Calculated properties

MgO8S2Sr [R-3], (0001) biaxial strain, ε = +1.5% | HISS | lowest optical phonon at the zone centre (negative if imaginary): 82.20 cm⁻¹